Computed values

Crystal & Space group & Method & Bulk elastic modulus [GPa] \\
\hline
Cs8SeSTe2 & P2/m & PET-OMat-S (machine-learned potential) & 11 \\